First-principles data

## VSi2 (space group P6222), B migration by the interstitial mechanism
r2SCAN+rVV10 on rescaled r2SCAN geometries results
remark: not checked against measurements; reaching this path from the most stable site may cost more
E_m (3D diffusion, without ZPE): 2.44 eV
3D diffusion barrier with r2SCAN zero-point correction: 2.40 eV

## Ti2AlN (space group P63/mmc), Cl migration by the interstitial mechanism
r2SCAN+rVV10 on rescaled r2SCAN geometries results
remark: not checked against measurements
E_m (3D diffusion, without ZPE): 5.22 eV
3D diffusion barrier with r2SCAN zero-point correction: 5.22 eV

## CoSi (space group P213), S migration by the interstitial mechanism
RPBE on rescaled r2SCAN geometries results
remark: not checked against measurements; the small cell strains the interstitial, raising its energy; the small cell strains the saddle, raising its energy
E_m (3D diffusion, without ZPE): 0.37 eV
3D diffusion barrier with r2SCAN zero-point correction: 0.35 eV